Calculated properties

## Hg2CdSeS2 (space group Cmc2_1)
r2SCAN + spin-orbit coupling results
remark: The undoped crystal's own electrons and holes change the coefficient by 10 μV/K or more up to 10¹⁹ per cm³ at 600 K and up to 10²⁰ at 900 K, and the second set's often at heavier doping and lower temperature too. Those values, of which some even have their sign reversed, hang on the gap, and on giving electrons and holes the same relaxation time. r2SCAN usually makes a gap too narrow. HSE06 gives these bands a gap of 0.79 eV
undoped conductivity σ along lattice vector a divided by scattering time τ at room temperature: 0.0071 ×10¹⁸ per Ω m s
undoped conductivity σ along lattice vector a divided by scattering time τ at 600 K: 0.25 ×10¹⁸ per Ω m s
undoped conductivity σ along lattice vector a divided by scattering time τ at 900 K: 0.95 ×10¹⁸ per Ω m s
b-axis electrical conductivity per relaxation time σ/τ of the undoped material at room temperature: 0.0077 ×10¹⁸ per Ω m s
b-axis electrical conductivity per relaxation time σ/τ of the undoped material at 600 K: 0.27 ×10¹⁸ per Ω m s
b-axis electrical conductivity per relaxation time σ/τ of the undoped material at 900 K: 1.0 ×10¹⁸ per Ω m s

## CsCuO (space group Cmcm)
r2SCAN + spin-orbit coupling results
remark: The undoped crystal's own electrons and holes change the coefficient by 10 μV/K or more up to 10¹⁸ per cm³ at 900 K, and the second set's often at heavier doping and lower temperature too. Those values hang on the gap, and on giving electrons and holes the same relaxation time. r2SCAN usually makes a gap too narrow. HSE06 gives these bands a gap of 2.20 eV
undoped conductivity σ along lattice vector a divided by scattering time τ at 600 K: 1e-05 ×10¹⁸ per Ω m s
undoped conductivity σ along lattice vector a divided by scattering time τ at 900 K: 0.0011 ×10¹⁸ per Ω m s
b-axis electrical conductivity per relaxation time σ/τ of the undoped material at 600 K: 4.4e-05 ×10¹⁸ per Ω m s
b-axis electrical conductivity per relaxation time σ/τ of the undoped material at 900 K: 0.0043 ×10¹⁸ per Ω m s
intrinsic σ/τ along c at 600 K: 0.00018 ×10¹⁸ per Ω m s
intrinsic σ/τ along c at 900 K: 0.018 ×10¹⁸ per Ω m s